Computed values

spinel Na2WO4, neutral Na vacancy, periodic cell with 28 atoms
functional: TPSS
remark: doubtful
net μ_spin per cell: 0.201 Bohr magnetons
maximum spin magnetic moment on a single atom: 0.080 Bohr magnetons

InGa5Al2N8 [P3m1], neutral Cu interstitial, periodic cell with 48 atoms
functional: DFT (LDA)
remark: doubtful
net μ_spin per cell: 0.000 Bohr magnetons
maximum spin magnetic moment on a single atom: 0.000 Bohr magnetons

Zr3Si5C8 [P3m1], substitutional As on the C site (site 5 of 8), 1/24 substitution
functional: DFT (r2SCAN)
net μ_spin per cell: 1 Bohr magnetons
maximum spin magnetic moment on a single atom: 0.146 Bohr magnetons

MnFeSi [P3m1], neutral Si-on-Fe antisite (next to 2 Mn and 6 Si), periodic cell with 36 atoms
functional: DFT (PBEsol)
remark: not the ground state
net μ_spin per cell: 14 Bohr magnetons
maximum spin magnetic moment on a single atom: 2.230 Bohr magnetons

Fe25Ir2 [Immm], small pair separation
functional: HISS
remark: doubtful
net μ_spin per cell: 75.34 Bohr magnetons

BaP3 [C2/m], substitutional Sn on the P site (3-fold site), 1/24 substitution
functional: DD-r2SCANH
remark: doubtful
net μ_spin per cell: 0.500 Bohr magnetons
maximum spin magnetic moment on a single atom: 0.074 Bohr magnetons

Zr3GeO8 [I-42m], substitutional Er on the Zr site (4-fold site), 1/12 substitution
functional: DFT (PBEsol)
net μ_spin per cell: 4 Bohr magnetons
maximum spin magnetic moment on a single atom: 3.069 Bohr magnetons

LaTiNO2 [P1], As substituting for O (site 6 of 8), 6.25% As
functional: r2SCAN+D3(BJ)-ATM
net μ_spin per cell: 1 Bohr magnetons
maximum spin magnetic moment on a single atom: 0.269 Bohr magnetons

YScO2 [R-3m], neutral O interstitial, 28-atom cell
functional: DFT (PBEsol)
remark: doubtful
net μ_spin per cell: 0.222 Bohr magnetons
maximum spin magnetic moment on a single atom: 0.026 Bohr magnetons

antifluorite Mg2C, substitutional Mn on the Mg site, 1/32 substitution
functional: PBEsol+SOC
net μ_spin per cell: 5.001 Bohr magnetons
maximum spin magnetic moment on a single atom: 3.814 Bohr magnetons
largest single-atom μ_orb (magnitude): 0.003 Bohr magnetons

SnS2 [Fd-3m], Cu substituting for Sn, 6.25% Cu
functional: DFT (r2SCAN)
net μ_spin per cell: 1 Bohr magnetons
maximum spin magnetic moment on a single atom: 0.299 Bohr magnetons

K4H3F [Pm-3m], neutral H vacancy, periodic cell with 32 atoms
functional: DFT (r2SCAN)
net μ_spin per cell: 1 Bohr magnetons
maximum spin magnetic moment on a single atom: 0.016 Bohr magnetons

Ba2H3I [P-3m1], neutral F interstitial, periodic cell with 24 atoms
functional: optB88-vdW
net μ_spin per cell: 0.966 Bohr magnetons
maximum spin magnetic moment on a single atom: 0.444 Bohr magnetons

orthorhombic EuI2 [Pbca], neutral I vacancy (3-fold site), periodic cell with 24 atoms
functional: DFT (PBEsol)
net μ_spin per cell: 57 Bohr magnetons
maximum spin magnetic moment on a single atom: 7.014 Bohr magnetons

Mg3Pb3P2TeO14 [P321], substitutional F on the O site (site 3 of 3), 1/28 substitution
functional: DFT (r2SCAN)
net μ_spin per cell: 1 Bohr magnetons
maximum spin magnetic moment on a single atom: 0.183 Bohr magnetons

UIr2 [Fd-3m], La substituting for U, 1 in 8
functional: hybrid DFT (HSE06)
remark: doubtful
net μ_spin per cell: 16.47 Bohr magnetons

thortveitite-type Sc2Ge2O7 [C2/m], Ga substituting for Ge, 1 in 6
functional: DFT (PBEsol)
net μ_spin per cell: 1 Bohr magnetons
maximum spin magnetic moment on a single atom: 0.208 Bohr magnetons

BiFeAl2O6 [R3], neutral O vacancy (3-fold site), 40-atom cell
functional: DFT (PBEsol)
remark: not the ground state; doubtful: a label or description may not fit the structure that was computed
net μ_spin per cell: 18 Bohr magnetons
maximum spin magnetic moment on a single atom: 3.738 Bohr magnetons

Sc2In2AlN5 [R-3m], neutral In vacancy, periodic cell with 40 atoms
functional: DFT (PBEsol)
remark: doubtful
net μ_spin per cell: 0.281 Bohr magnetons
maximum spin magnetic moment on a single atom: 0.123 Bohr magnetons

AgFeZr2F11 [C2/m], substitutional Sc on the Zr site, 1/4 substitution
functional: mBEEF
net μ_spin per cell: 9 Bohr magnetons
maximum spin magnetic moment on a single atom: 4.089 Bohr magnetons

La2PoH4 [R-3m], neutral native La interstitial, periodic cell with 49 atoms
functional: DFT (r2SCAN)
net μ_spin per cell: 1 Bohr magnetons
maximum spin magnetic moment on a single atom: 0.135 Bohr magnetons

Be2SSe [P-4m2], As substituting for S, 6.25% As
functional: PBEsol+D4
net μ_spin per cell: 0.902 Bohr magnetons
maximum spin magnetic moment on a single atom: 0.203 Bohr magnetons

BaCdP2O7 [P-1], F substituting for O (site 2 of 7), 1 in 28
functional: BEEF-vdW
net μ_spin per cell: 1 Bohr magnetons
maximum spin magnetic moment on a single atom: 0.210 Bohr magnetons

Tl2O [R-3m], neutral Tl vacancy (site 2 of 2), periodic cell with 24 atoms
functional: rVV10
remark: doubtful: the moment doesn't fit the electron count, so bands are partly filled on this k-mesh
net μ_spin per cell: 0.852 Bohr magnetons
maximum spin magnetic moment on a single atom: 0.146 Bohr magnetons